[DD-r2SCAN] ordered Hf₀.₅Zr₀.₅O₂ (Pc), nitrogen interstitial, net spin 0 μB at charge +1 and 1 μB at charge 0 (remark: a lower electronic state was found; one vibration describes it poorly; the host also self-traps holes; such barriers missed their lab check, and real ones can be far lower): ΔEb for hole capture, q = 0 (classical, from potential energy curves along the configuration coordinate) = 0.25 eV
[DFT (r2SCAN)] baddeleyite (ZrO₂), nitrogen interstitial, net spin 0 μB at charge +3 and 1 μB at charge +2 (remark: from an extrapolated curve; such barriers missed their lab check, and real ones can be far lower): classical barrier for electron capture at charge state +3 (configuration-coordinate diagram) = 1.40 eV
[DFT (r2SCAN)] ZnTe (F4̄3m), substitutional antimony impurity at the zinc site, net spin 1 μB at charge +2 and 0 μB at charge +1 (remark: one charge would lose its carrier to a band; such barriers missed their lab check, and real ones can be far lower): ΔEb for hole capture, q = +1 (classical, from potential energy curves along the configuration coordinate) = 0.14 eV, Marcus-theory energy barrier to hole capture, initial charge +1 = 0.14 eV
[DD-r2SCAN] MgO (Fm3̄m), substitutional cobalt impurity at the magnesium site, net spin 3 μB at charge 0 and 2 μB at charge -1 (remark: such barriers missed their lab check, and real ones can be far lower): classical barrier for electron capture at charge state 0 (configuration-coordinate diagram) = 0.15 eV, Marcus barrier height for electron trapping at the defect with charge 0 = 0.14 eV
[hybrid DFT (HSE06)] m-HfO₂, vacancy–nitrogen defect pair (V_O–N_O), on the O site with 3 Hf neighbours at a mean 2.08 Å and the O site with 3 Hf neighbours at a mean 2.08 Å, net spin 0 μB at charge +3 and 1 μB at charge +2, in a metastable form at charge +2 (remark: one charge is never the lowest (negative U); the host also self-traps holes; such barriers missed their lab check, and real ones can be far lower): ΔEb for hole capture, q = +2 (classical, from potential energy curves along the configuration coordinate) = 1.50 eV, Marcus-theory energy barrier to hole capture, initial charge +2 = 1.31 eV
[hybrid DFT (HSE06)] beta-Ga₂O₃, oxygen–hydrogen defect pair (Oᵢ–Hᵢ), net spin 1 μB at charge +2 and 0 μB at charge +1 (remark: the pair isn't bound at some charges; the host also self-traps holes; from an extrapolated curve; such barriers missed their lab check, and real ones can be far lower): ΔEb for hole capture, q = +1 (classical, from potential energy curves along the configuration coordinate) = 0.07 eV, Marcus-theory energy barrier to hole capture, initial charge +1 = 0.09 eV
[HISS] zinc-blende SiGe (F-43m), vacancy of Si next to interstitial O, an ordered alloy, net spin 0 μB at charge 0 and 1 μB at charge -1 (remark: the same atoms are lower as another defect; such barriers missed their lab check, and real ones can be far lower): classical barrier for electron capture at charge state 0 (configuration-coordinate diagram) = 0.53 eV, Marcus barrier height for electron trapping at the defect with charge 0 = 0.54 eV, Marcus-theory energy barrier to hole capture, initial charge -1 = 0.45 eV
[HISS] wurtzite ZnO (P6₃mc), substitutional carbon impurity at the oxygen site, net spin 0 μB at charge +6 and 1 μB at charge +5, in a metastable form at charge +6 (remark: one charge is never the lowest (negative U); an unsure charge correction; one vibration describes it poorly; such barriers missed their lab check, and real ones can be far lower): ΔEb for hole capture, q = +5 (classical, from potential energy curves along the configuration coordinate) = 0.03 eV